Calculated properties

monoclinic Cu3Ga3Se2Te4 [C2, No. 5], neutral copper-site vacancy, site 4c at 0.04 0 0.29, Cu-rich by r²SCAN+rVV10 → E_f 0.1 eV